- HfS2(P-3m1):Br_S 5.56%, 1.7×10²¹ cm⁻³, bulk layered crystal, periodic array of neutral dopants, at the undoped r2SCAN+rVV10 lattice, no spin-orbit coupling: TASK on r²SCAN+rVV10 geometries (remark: not checked against measurements) Br-projected weight of the conduction-band edge 0.3 %, CBM spin splitting (minority − majority) 0.024 eV